formula, symmetry, case, functional, remark, E_form [eV]
AgSc₃Mg₂, #123, "neutral Mg vacancy (V_{Mg}), pure-element reservoirs, 24-atom supercell", LDA, doubtful: it includes the strain energy of another functional's geometry, 1.99
Al₂InB₂As₅, #1, "neutral B on the Al site (B_{Al}) (site 1 of 2), pure-element reservoirs, 30-atom supercell", PBEsol, -, 1.47
HfTa2SnSe8, P2/m, "neutral Ta vacancy, 36-atom cell, from the pure elements", rVV10, -, 3.76
SnGe₂SiO₈, #10, "neutral O vacancy (V_{O}) (next to 2 Ge and 1 Sn), pure-element reservoirs, 48-atom supercell", r2SCAN, -, 4.46
Nb₄Ta₂Si₅, #15, "neutral Nb on the Ta site (Nb_{Ta}), pure-element reservoirs, 44-atom supercell", optB88-vdW, doubtful: it includes the strain energy of another functional's geometry, -0.13
VTi₁₀Sb₅, #5, "neutral Ti vacancy (Vac_{Ti}) (15-fold site), pure-element reservoirs, 32-atom supercell", r2SCAN, -, 1.93
Ta₂Ti₂Ge₃Si₅, #5, "neutral Ti vacancy (V_{Ti}) (next to 4 Ge, 6 Si and 4 Ta), pure-element reservoirs, 24-atom supercell", SevenNet-0 (machine-learned potential), -, 2.53
NbBiBa₂O₆, #87, "neutral O vacancy (V_{O}) (4-fold site), pure-element reservoirs, 40-atom supercell", PBEsol, -, 4.02
Sc₂SeS, #194, "neutral Sc vacancy (V_{Sc}), pure-element reservoirs, 32-atom supercell", PBEsol, -, 1.93
Au₅Ba₂Ge₃, #115, "neutral Au vacancy (V_{Au}) (site 4 of 4), pure-element reservoirs, 30-atom supercell", r2SCAN, -, 0.81
Ni₅Ta, #216, "neutral Ni vacancy (V_{Ni}) (16-fold site), 24-atom supercell, Ni-rich conditions", PBEsol, -, 2.17
CrMo₃W₄C₈, #38, "neutral Mo vacancy (V_{Mo}) (site 3 of 3), pure-element reservoirs, 32-atom supercell", optB86b-vdW, doubtful: it includes the strain energy of another functional's geometry, 6.05
In₇P₂Sb₅, #8, "neutral P vacancy (V_{P}) (site 1 of 2), pure-element reservoirs, 42-atom supercell", r2SCAN, -, 2.36
Sr4Hf3TiO12, P-1, "neutral Sr vacancy (8-fold site), 40-atom cell, from the pure elements", r2SCAN, -, 9.58
Ag₂Au₇, #162, "neutral interstitial Ar atom (Arᵢ), 27-atom supercell, Au-rich conditions", r²SCAN+SOC, doubtful: it includes the strain energy of another functional's geometry, 8.42
Pt2NiAgCu8, P2/m, "neutral Cu-on-Pt antisite, 24-atom cell, from the pure elements", r2SCAN, -, 0.47
Zn₃Mg₂S₅, #44, "neutral S self-interstitial (Sᵢ), pure-element reservoirs, 30-atom supercell", MACE-MPA-0 (machine-learned potential), -, 1.55
NbTiSi₂As₂, #99, "neutral Nb on the Ti site (Nb_{Ti}), pure-element reservoirs, 24-atom supercell", rev-vdW-DF2, doubtful: it includes the strain energy of another functional's geometry, 0.20
Ag₃SbF₁₂, #2, "neutral F vacancy (V_{F}) (site 4 of 6), pure-element reservoirs, 32-atom supercell", SevenNet-0+D3(BJ) (machine-learned potential), -, 1.43
Pt₉Fe₂Cr, #123, "neutral Cr on the Fe site (Cr_{Fe}), pure-element reservoirs, 48-atom supercell", SevenNet-l3i5 (machine-learned potential), not the ground state, -0.04
PdRb₂F₃Cl, #38, "neutral Pd self-interstitial (Pdᵢ), pure-element reservoirs, 28-atom supercell", vdW-DF-cx, doubtful: it includes the strain energy of another functional's geometry, 1.88
Ti4Pt4GeSi3, R3m, "neutral Si vacancy (site 3 of 3), 36-atom cell, from the pure elements", HSE06, doubtful: it includes the strain energy of another functional's geometry, 4.69
In3Ga2Sb5, Cm, "neutral Ga interstitial, 30-atom cell, from the pure elements", SOGGA, doubtful: it includes the strain energy of another functional's geometry, 1.04
HfZrS2Te2, -, "neutral Zr vacancy in a sheet, 36-atom cell, from the pure elements", HSE06, doubtful: it includes the strain energy of another functional's geometry, 7.16
Sn₃CaBa₄O₁₂, #229, "neutral Sn vacancy (V_{Sn}), pure-element reservoirs, 40-atom supercell", HSE06, doubtful: it includes the strain energy of another functional's geometry, 14.79
WGa4, Im-3m, "neutral Ga vacancy, 40-atom cell, W-rich", HSE06, doubtful: it includes the strain energy of another functional's geometry, 3.77
Ir₂WV, #123, "neutral Ir on the vanadium site (Ir_{V}), pure-element reservoirs, 32-atom supercell", SevenNet-0 (machine-learned potential), -, 0.16
Al₂Fe₆B, #189, "neutral interstitial N atom (Nᵢ), pure-element reservoirs, 27-atom supercell", r2SCAN, -, 0.33
AgMnSc₂C, #123, "neutral Ag vacancy (V_{Ag}), pure-element reservoirs, 30-atom supercell", WC, not the ground state; doubtful: it includes the strain energy of another functional's geometry, 2.05
ZnK₂Te₂, #15, "neutral K vacancy (V_{K}), pure-element reservoirs, 30-atom supercell", HSE06, doubtful: it includes the strain energy of another functional's geometry, 3.25
Al₂Pd₂Ti₃, #166, "neutral Al on the Ti site (Al_{Ti}) (next to 6 Al, 4 Pd and 4 Ti), pure-element reservoirs, 28-atom supercell", LDA, doubtful: it includes the strain energy of another functional's geometry, -0.72
Ga₆Co₅Mn, #71, "neutral Mn on the Co site (Mn_{Co}) (site 1 of 3), pure-element reservoirs, 24-atom supercell", r2SCAN, doubtful, 0.50